Calculated properties

| Crystal | Case | Method | Remark | Result |
|---|---|---|---|---|
| Si(100)-(2×1):H with one H on each dimer atom | etch step (*Si)2(*SiH)Si(OH) + H2O(g) → (*Si)2Si(OH)2 + *SiH2 (H2O breaking the Si-Si dimer bond), 1.18 nm² cell | r2SCAN+rVV10 | this method missed its lab check on barriers | activation barrier (from the adsorbed state) 1.34 eV; transition-state energy (relative to the separated reactants) 0.89 eV; reverse barrier 2.01 eV |
| methylated amorphous SiO2 (a model of SiOCH), with 2.8 Si-CH3 and 1.4 OH per nm², carrying the product of O-H* + RuCp2 → O-Ru(C5H5)* + CpH | reaction Ru(C5H5)* + H2 → RuH(C5H5)* + H* (with that H on an atom that held the fragment), 1.45 nm² cell | optB88-vdW//r2SCAN+rVV10 | not checked against measurements; one patch of a glass that a learned potential made; the slab may have a lower form | activation barrier (from the adsorbed state) 0.98 eV; transition-state energy (relative to the separated reactants) 0.63 eV; reaction energy (from the separated reactants to the adsorbed products) 0.54 eV |
| amorphous silicon oxyfluoride (SiOF) whose F atomic fraction is 7% (represented by Si36F8O68) | reaction Si-O + H2 → Si-H + H-O of one molecule with one Si-O bond, at the bond with the lowest transition state found | r2SCAN+rVV10 | barely checked against measurements; the glass is a bond-switching model; probably about 0.2 eV too low, to judge by coupled cluster on molecules | activation barrier (from the molecule's lowest state beside the bond) 2.26 eV |
| Ge(111), with one Cl on each top Ge atom | etch step (*Ge)3GeCl + H(g) → (*Ge)2GeHCl + *Ge• (H• breaking the Ge-Ge back bond), 1.25 nm² cell | HSE06-D3(BJ)//r2SCAN+rVV10 | this method missed its lab check on barriers; semilocal DFT tends to lower or remove radicals' barriers; the saddle may be that of another motion | activation barrier (from the adsorbed state) 0.20 eV; transition-state energy (relative to the separated reactants) 0.17 eV; overall barrier (largest rise from any state to a later one) 0.20 eV |
| H-covered 4H-SiC(0001) | reaction CH4(g) + H* → CH3* + H2(g) (exchange with a surface group; the two bonds swap partners) at a surface Si atom, 0.98 nm² cell | r2SCAN+rVV10 | not checked against measurements | activation barrier (from the adsorbed state) 3.34 eV; transition-state energy (relative to the separated reactants) 3.26 eV; reverse barrier (from the adsorbed products) 3.11 eV; overall barrier (largest rise from any state to a later one, desorption included) 3.34 eV |
| (100) surface of Si0.5Ge0.5 in the 2×1 reconstruction with one H at each end of every dimer | etch step (*Si)2SiF2 + HF(g) + H2O(g) → (*Si)SiF3 + *SiH + H2O(g) (HF breaking the Si-Si back bond, with H2O as the proton's relay; once the site has reacted with 1 HF), at the Si that starts bonded to F at 1.60, F at 1.61, Si at 2.34 and Si at 2.35 Å, whose 2.35 Å bond breaks, 1.22 nm² cell | HSE06-D3(BJ)//r2SCAN+rVV10 with a CCSD(T) cluster correction | r2SCAN+rVV10 missed its lab check on barriers; one random arrangement of the alloy | activation barrier (from the adsorbed state) 1.54 eV; transition-state energy (relative to the separated reactants) 0.85 eV; reverse barrier (from the adsorbed products) 2.23 eV |
| β-Si3N4(0001) with 6.0 NH2 and 6.0 NH per nm² | reaction N-H* + Sn(NMe2)4 → N-Sn(NMe2)3* + HNMe2 (first ligand exchange), 1.50 nm² cell | RPBE//r2SCAN+rVV10 | r2SCAN+rVV10 missed its lab check on barriers; a higher saddle may lie on the way | activation barrier (from the adsorbed state) 1.66 eV; transition-state energy (relative to the separated reactants) 2.13 eV; reverse barrier (from the adsorbed products) 0.25 eV |
| a-HfO2 with 6.7 F/nm² | etch step *HfF4 + *O + HF(g) + HF(g) → *HfF4-F + *O-H + HF(g) (HF splitting its H-F bond over HfF4 and O, with a second HF as the proton's relay), at a site where one Hf atom starts bonded to O at 1.96, O at 2.03, O at 2.03, F at 2.16, F at 2.18, F at 2.25, F at 2.43 Å, 1.19 nm² cell | HSE06-D3(BJ)//r2SCAN+rVV10 | not checked against measurements; a barrierless path may exist; a higher saddle may lie on the way; one patch of a glass that a learned potential made; one site of one small amorphous model; the saddle covers only a later part of the step; the saddle may be that of another motion; the surface is metastable, as it has a lower form | activation barrier (from the start of the path) 0.51 eV; transition-state energy (relative to the separated reactants) -1.54 eV |